Computed values

We ran HSE06 on r2SCAN+rVV10 geometries on zinc blende Ga$_{0.75}$Sc$_{0.25}$N with O on 12.5% of the anion sites and compensating vacancies on 4.17% of the cation sites (relaxed lattice parameters and positions (zero stress), one Ga$_{34}$Sc$_{12}$N$_{42}$O$_{6}$ SQS, no configurational averaging) (remark: not checked against measurements) and found that its energy relative to the wurtzite phase is 59.6 meV per formula unit.
When zinc blende Al$_{0.75}$Sc$_{0.25}$N doped with 16.7% La on the cation sites (relaxed lattice parameters and positions (zero stress), one Al$_{28}$Sc$_{12}$La$_{8}$N$_{48}$ SQS, no configurational averaging) is calculated with r2SCAN+rVV10 (remark: not checked against measurements), the energy relative to the wurtzite phase is 79.7 meV per formula unit.
We ran DFT-r2SCAN on planar layered-hexagonal GaN, constrained flat (unstrained) (remark: not checked against measurements) and found that its energy relative to the wurtzite phase is 495.4 meV per formula unit.
When In-substituted Al$_{0.75}$Sc$_{0.25}$N in the layered hexagonal phase, kept flat, with In at 8.33% cation-site occupancy (relaxed lattice parameters and positions (zero stress), one Al$_{32}$Sc$_{12}$In$_{4}$N$_{48}$ SQS, no configurational averaging) is calculated with DFT-PBEsol (remark: not checked against measurements), the energy relative to the wurtzite phase is 113.4 meV per formula unit.